Simulation summary

## CaInCl3 (Cmcm, #63)
vdW-DF-cx results
formation energy: -2.07 eV/atom

## Cd2SeTe (I-42d)
MS1 results
volume: 32.0 Å³/atom

## Ag2Al2S3Te (C2, #5)
PBEsol results
electron effective mass: 0.19 m_e

## zircon-type HfSiO4, -1% biaxial strain parallel to (100)
r2SCAN results
energy relative to the unstrained cell: 3.969 meV/atom
mean in-plane stress, positive in tension: -6.016 GPa